{"formula": "Ga5Al6", "sg": "I4/mmm", "xc": "r2SCAN", "computed bandgap [eV]": 0.00}
{"formula": "Na2CaMgSb2", "sg": "Pmc21", "xc": "Boltzmann equation in r2SCAN+rVV10", "r2SCAN BTE lattice thermal conductivity at 300 K, averaged over x, y and z [W/m·K]": 1.32, "lowest directional κ_L at 300 K (r2SCAN, phonon BTE) [W/m·K]": 0.93, "lattice thermal conductivity anisotropy ratio κ_max/κ_min at 300 K (BTE, r2SCAN)": 1.64}
{"formula": "rhombohedral K4CdBi2", "sg": "#166", "xc": "HSE06", "computed bandgap [eV]": 0.90}
{"formula": "hexagonal NaBeSb", "sg": "#194", "xc": "HSE06", "computed bandgap [eV]": 1.49}
{"formula": "tetragonal SrMg8Pt", "sg": "#83", "xc": "r2SCAN", "bandwidth of hyperbolic dispersion [eV]": 0.00, "CIELAB chroma C*_ab": 3, "L*": 88, "a*": 2, "b* component in CIE L*a*b* color space": 2, "minimum plasma energy over polarizations [eV]": 4.93}
{"formula": "orthorhombic TiSCl", "sg": "#59", "xc": "rev-vdW-DF2", "density [g/cm³]": 3.29, "energy above the convex hull of competing phases [meV per atom]": 15, "D(E_F) [per eV per atom]": 0.52}
{"formula": "orthorhombic GaO (gallium monoxide)", "sg": "#44", "xc": "evGW0 from r2SCAN", "lowest direct quasiparticle bandgap at the evGW₀ level [eV]": 3.90}
{"formula": "rhombohedral cesium lead fluoride", "xc": "at 0 K, r2SCAN", "maximum r_ij^S [pm/V]": 9.33, "constant-strain EO figure of merit n³r in the most favorable direction [pm/V]": 43.3, "maximum clamped n³r/ε (ε along the applied field) [pm/V]": 3.17}
{"formula": "tetragonal ordered Hf0.5Zr1.5Sb", "sg": "#115", "xc": "phonons alone in PBEsol, at 300 K", "electron MFP at 300 K [nm]": 6.1}
{"formula": "LaAu3Al2", "sg": "P6/mmm", "xc": "r2SCAN", "density [g/cm³]": 10.82, "energy above the convex hull of competing phases [meV per atom]": 123, "E_coh [eV per atom]": 4.21, "D(E_F) [per eV per atom]": 0.45}
{"formula": "tetragonal Ir5Zn2B2As", "sg": "#127", "xc": "r2SCAN", "density [g/cm³]": 15.37, "E_coh [eV per atom]": 5.57, "D(E_F) [per eV per atom]": 0.252}
{"formula": "monoclinic Ti2Mo3S10", "sg": "#8", "case": "wavelength: 633, thickness: 10", "xc": "r2SCAN, for the best-conducting or the mean polarisation", "remark": "above a zero of ε1 at 0.50 eV that is too damped to count", "lowest plasmon energy ħω_p (highest-conductivity or averaged polarization) [eV]": 8.37}
{"formula": "tetragonal AlGe3Si6", "sg": "#119", "xc": "PBEsol, at 300 K with vibrations", "V(300 K) from PBEsol including phonons [Å3/atom]": 21.31}
{"formula": "hexagonal B2S3 (boron sulfide)", "sg": "#193", "experiment": "B2S3 (amorphous, vitreous): density 1.55 g/cm³; B2S3 (phase not stated): cohesive energy 4.4 eV per atom (heats of formation)", "xc": "r2SCAN", "density [g/cm³]": 2.02, "energy above the convex hull of competing phases [meV per atom]": 96, "E_coh [eV per atom]": 4.64}
{"formula": "cubic Cs3PtH", "sg": "#221", "xc": "r2SCAN+rVV10", "computed direct band gap [eV]": 1.36}
{"formula": "rhombohedral Tl2In2Te3", "sg": "#166", "case": "NSP calculation", "xc": "r2SCAN+rVV10", "volume per atom [Å3/atom]": 35.8}